Computed values

Ge2SSe (R-3m) was studied in GGA-PBE, where its formation energy equals -0.21 eV per atom.